Simulation summary

crystal  space group  case  functional  remark  result
SrIr4Zn8  C2/m  -  r2SCAN  -  a 10.27 angstrom; lattice constant b 8.618 angstrom; length of lattice vector c 5.576 angstrom
HfAuIn  P-6m2  Mg substituting for In, 1 in 12  r2SCAN  doubtful: the cells may differ in a second way, such as a distortion that only some of them made, so their differences needn't come from the stated change  a 4.650 angstrom; length of lattice vector c 3.206 angstrom; mean dopant–neighbour distance over the 3 closest atoms 2.564 angstrom; per-atom volume change ΔV/V_0 0.404 %
Sc5AlN6  Cmmm  -  r2SCAN  -  a 4.465 angstrom; lattice constant b 13.27 angstrom; length of lattice vector c 4.463 angstrom; volumetric mass density 4.217 g/cm^3; average nearest-neighbour interatomic distance 2.168 angstrom; smallest interatomic separation 2.097 angstrom
layered perovskite RuSr2O4  -  scandium substitutional on ruthenium (Sc_Ru), substituted fraction x = 1/5  r2SCAN  -  a 3.876 angstrom; length of lattice vector c 12.80 angstrom; mean dopant–neighbour distance over the 6 closest atoms 2.054 angstrom; per-atom volume change ΔV/V_0 1.375 %
Au5Pd2Mg  Pbam, No. 55  -  r2SCAN  -  a 5.740 angstrom; lattice constant b 11.48 angstrom; length of lattice vector c 4.048 angstrom
ZnBaCO3F2  P63/m, No. 176  boron substitutional on carbon (B_C), with 25% boron  HSE06  -  a 4.888 angstrom; length of lattice vector c 9.938 angstrom; mean dopant–neighbour distance over the 3 closest atoms 1.345 angstrom; per-atom volume change ΔV/V_0 0.446 %
FeSi-type AlPd  -  vanadium substitutional on palladium, with 6.25% vanadium  r2SCAN  -  a 4.877 angstrom; mean dopant–neighbour distance over the 13 closest atoms 2.810 angstrom; per-atom volume change ΔV/V_0 0.787 %
M-type TaGdO4  C2/c, No. 15  sodium substitutional on gadolinium (Na_Gd), substituted fraction x = 1/4  PBEsol  -  a 7.005 angstrom; lattice constant b 10.97 angstrom; length of lattice vector c 5.061 angstrom; mean dopant–neighbour distance over the 8 closest atoms 2.490 angstrom; per-atom volume change ΔV/V_0 0.719 %
MoHf3N4  C2/m, No. 12  -  r2SCAN  -  a 5.518 angstrom; lattice constant b 3.172 angstrom; length of lattice vector c 10.37 angstrom; volumetric mass density 12.78 g/cm^3; average nearest-neighbour interatomic distance 2.219 angstrom; average distance between Hf and its 6 nearest neighbours 2.236 angstrom
Rh3Zr2Si  R-3m, No. 166  -  r2SCAN  -  a 5.322 angstrom; length of lattice vector c 11.65 angstrom
MgCdZnSe3  P3m1  In substituting for Zn (site 2 of 2), 1 in 6  r2SCAN  -  a 4.222 angstrom; length of lattice vector c 20.58 angstrom; mean dopant–neighbour distance over the 4 closest atoms 2.771 angstrom; per-atom volume change ΔV/V_0 2.237 %
LaYGa2  P4/mmm  Cd substituting for Ga, 1 in 16  r2SCAN  -  a 3.685 angstrom; length of lattice vector c 7.329 angstrom; mean dopant–neighbour distance over the 13 closest atoms 3.364 angstrom; per-atom volume change ΔV/V_0 0.925 %